Calculated properties

* Cr1 Mn3 O8 (R-3m, #166): r2SCAN+U+rVV10 exfoliation energy 22.1 meV/Å², exfoliation energy 53 meV/atom, layer ionisation energy 8.17 eV, layer electron affinity 7.48 eV
* B6 Hf1 O18 Sr7 (R-3, #148), substitutional Be on the B site: r2SCAN with HSE06 band edges zero phonon line (electron capture at charge 0) 4.64 eV, relaxation energy (electron capture at charge 0) 1.42 eV, mean phonon energy (electron capture at charge 0) 64 meV, lower bound on the Huang Rhys factor (electron capture at charge 0) 22.3, classical barrier to nonradiative capture (electron capture at charge 0) 1.81 eV, emission peak if radiative (electron capture at charge 0) 3.22 eV
* Ge1 Hg2 O4 (Fddd, #70), (100) surface plane, top layer 2 O, then Hg2Ge, from the bulk band edges: r2SCAN electron affinity 5.50 eV
* Ba1 Ca1 Mn1 Te3 (Cmcm, #63), (001) surface plane, top layer a half layer of Ca, then Te: r2SCAN+rVV10 moment within spheres of topmost atoms (Mn) 4.29 μB
* Pt5Se4 (P21/c), dilute Y solute: r2SCAN (remark: it replaces Pt) heat of solution at saturation 1.81 eV, change of volume 13.9 Å³ per solute atom
* Se4 Sn1 Zn2 (I-4, #82), substitutional N on the Se site, in the growth that favours it most: r2SCAN+rVV10 with HSE06 band edges (remark: further charges may be stable) formation energy with Fermi level in mid gap 3.24 eV
* L21 Ru2CrGe, (111) surface plane, top layer Ru, then Cr, from the bulk band edges: r2SCAN electron affinity 3.87 eV
* LaAg2F6 (C2/m), (20-1) surface, ending in F over Ag, F and F: r2SCAN moment within spheres of topmost atoms (Ag) 0.34 μB
* ScOCl (Pmmn), Ni on Sc's site: r2SCAN+rVV10 with HSE06 band edges (remark: further charges may be stable) zero phonon line (electron capture at charge 0) 4.27 eV, relaxation energy (electron capture at charge 0) 0.95 eV, mean phonon energy (electron capture at charge 0) 53 meV, lower bound on the Huang Rhys factor (electron capture at charge 0) 17.7, classical barrier to nonradiative capture (electron capture at charge 0) 2.92 eV, emission peak if radiative (electron capture at charge 0) 3.32 eV
* B2 Rh1 Ru2 Y1 (Cmmm, #65), (001) surface plane, top layer YB2, then Ru2Rh and, on the other side, top layer Ru2Rh, then YB2: r2SCAN mean surface energy 2.67 J/m², mean tensile surface stress averaged over directions -0.8 N/m
* O6 Sr1 V2 (C2/m, #12), substitutional W on the vanadium site: r2SCAN with HSE06 band edges (remark: further charges may be stable; The perfect crystal gains by a distortion that a defect or a carrier set off in another calculation, so it is probably unstable at 0 K, and these numbers are for the undistorted form) transition level above valence band (+1/0) 3.14 eV, transition level below conduction band (+1/0) 0.85 eV
* B2 O4 Pd1 (I-42d, #122), H in an interstitial position: r2SCAN with HSE06 band edges unpaired electrons (charge +1) 0.00, unpaired electrons (charge 0) 1
* orthorhombic BaZn2As2, substitutional K on the Ba site, in the growth that favours it most: r2SCAN with HSE06 band edges formation energy with Fermi level at valence band top (charge 0) -0.08 eV, formation energy with Fermi level at valence band top (charge -1) -0.07 eV
* BaSO4 (Pnma), interstitial O: HSE06 transition level above valence band (-1/-2) 4.41 eV, transition level below conduction band (-1/-2) 3.71 eV
* tetragonal SrHfO3 (I4/mcm, #140), substitutional Ce on the Sr site: HSE06 (remark: further charges may be stable; The perfect crystal gains by a distortion that a defect or a carrier set off in another calculation, so it is probably unstable at 0 K, and these numbers are for the undistorted form) transition level above valence band (+2/+1) 1.70 eV, transition level below conduction band (+2/+1) 4.02 eV
* β-Ga2O3, Mo_i diffusion, q = +4, unpaired electrons: 2: RPA+ on HSE06's orbitals (remark: r2SCAN's barrier changed by +0.31 eV from the smaller supercell to the larger, so it may not be converged in the cell's size; In r2SCAN a form with the displaced host atom further from the guest, or the host further rearranged, lies up to 0.3 eV below the lowest compact form; r2SCAN's value in the smaller cell, where this and the later corrections are taken, differs from the larger cell's by 0.32 eV; this method missed its lab check) migration barrier (along [0 0 1]) 1.37 eV
* monoclinic ZrO2, Y-Ca pair (Y_Zr–Ca_Zr): HSE06 (remark: the host may rearrange around Ca_Zr–Y_Zr(-1)) metastable transition level above valence band (-1/-2) 2.12 eV, metastable transition level below conduction band (-1/-2) 3.09 eV
* diamond-cubic Ge (Fd-3m, #227), N_i diffusion, q = -1: r2SCAN (remark: At the lowest form or the saddle a carrier is only weakly bound, and spreads over much of the supercell) migration barrier (in all three dimensions) 0.64 eV
* As1 Ru1 Te1 (P2_1/c, #14), H in an interstitial position, in the growth that favours it most: r2SCAN with HSE06 band edges formation energy with Fermi level in mid gap 1.48 eV
* C3 Hf2 Zr2 (C2/m, #12), (001) surface plane, top layer Zr, then C: r2SCAN surface energy 2.15 J/m2
* Hf4 N5 Ti1 (I4/m, #87), (310) surface plane, top layer Hf4 N5 Ti1, then Hf4 N5 Ti1: r2SCAN surface energy 1.62 J/m2
* alpha-Al2O3, H-Zn pair (H_i–Zn_Al): HSE06 binding energy (positive if they attract) (Zn_Al(+1) + H_i(+1) → Zn_Al–H_i(+2)) 0.24 eV, binding energy (positive if they attract) (Zn_Al(0) + H_i(+1) → Zn_Al–H_i(+1)) 0.42 eV, binding energy (positive if they attract) (Zn_Al(-1) + H_i(+1) → Zn_Al–H_i(0)) 0.89 eV, binding energy (positive if they attract) (Zn_Al(-1) + H_i(-1) → Zn_Al–H_i(-2)) -0.20 eV
* Cu1 K1 S1 (Pnma, #62), substitutional Zn on the Cu site: r2SCAN+rVV10 with HSE06 band edges transition level above valence band (+1/0) 1.95 eV, transition level below conduction band (+1/0) 1.00 eV, transition level above valence band (0/-1) 2.47 eV, transition level below conduction band (0/-1) 0.47 eV
* Cd8 Ge4 Sr3 (I4/mmm, #139), (001) surface plane, top layer a half layer of Cd, then Sr: r2SCAN work function 3.55 eV
* Cr1 La1 O4 Sr1 (I4mm, #107), (100) surface plane, top layer Cr1 La1 O4 Sr1, then Cr1 La1 O4 Sr1: r2SCAN+U moment within spheres of topmost atoms (Cr) 2.28 μB
* H1 N2 P1 (P2_12_12_1, #19), (010) surface plane, top layer N, then H: r2SCAN surface energy 1.58 J/m2
* CsOH·2H2O (Pca21), O vacancy, site 4a at 0.2 0.19 0.69: HSE06 (remark: further charges may be stable) transition level above valence band (+2/0) 3.77 eV, transition level below conduction band (+2/0) 2.65 eV
* C1 N1 Zr2 (P4/mmm, #123), (110) surface plane, top layer C1 N1 Zr2, then C1 N1 Zr2: r2SCAN tensile surface stress averaged over directions 3.0 N/m
* 4H-SiC (P63mc), Be on Si's site next to P on C's site: HSE06 transition level above valence band (+1/0) 0.13 eV, transition level below conduction band (+1/0) 3.01 eV, transition level above valence band (0/-1) 0.68 eV, transition level below conduction band (0/-1) 2.46 eV
* F6 Pd1 Sr1 Zn1 (P312, #149), (11-20) surface plane, top layer F, then F and F: r2SCAN filled surface states above valence top 0.60 eV, tensile surface stress averaged over directions 1.1 N/m
* Ag2BeSnSe4 (I-4), self-trapped hole: r2SCAN+rVV10 (remark: no self-trapped carrier was found) trapping energy 0.00 eV
* C12H16CuN4O4 (P2_1/c, #14), (010) surface plane, top layer a half layer of H, then H, H, H, O, CO, C, C2H3, C, N, CuC2H2N2, N, C, C2H3, C, CO, O, H, H, H, 2 H and H: r2SCAN+rVV10 surface energy 0.17 J/m2